{"compound": "KIrS2", "space_group": "P-3m1", "method": "r2SCAN+SOC", "remark": "doubtful: it includes the strain energy of another functional's geometry", "enthalpy of formation [eV atom⁻¹]": -0.9}
{"compound": "HfRh4Zn2Al", "space_group": "#123", "system": "Ag_Rh, 1 in every 16 substituted", "method": "r2SCAN+SOC", "near-Fermi-level density of states (DOS, window half-width ≈ 0.4 eV) [states/eV per atom]": 0.200}
{"compound": "PuSb", "space_group": "Fm-3m", "system": "(110) surface, 10.9 Å film", "method": "PBEsol+SOC", "surface energy per unit area [J/m²]": 1.2}
{"compound": "SrAc2S2H4", "space_group": "#139", "method": "PET-MAD-S 1.6+D3(BJ) (machine-learned potential)", "shear modulus (VRH average) [GPa]": 43.10, "VRH Young's modulus [GPa]": 104.2, "elastic modulus C11 [GPa]": 137.0, "elastic modulus C12 [GPa]": 41.25, "elastic modulus C13 [GPa]": 29.69, "elastic modulus C33 [GPa]": 81.67}